r²SCAN+rVV10 run on CsNa₂AsO₄ (space group P2₁/m, no. 11) finished: density = 3.94 g/cm³, energy above competing phases = 77 meV/atom, cohesive energy = 4.03 eV/atom
DFT (PBEsol) run on RbY₃Te₄ (space group P6₃/mmc, no. 194) finished: density = 5.64 g/cm³, energy above competing phases = 15 meV/atom, states at Fermi level = 0.42 per eV per atom